DFT results

Cd4MgZn3Se3Te5 (space group Pm) by PET-OMat-S (machine-learned potential) -> formation energy -0.6 eV/atom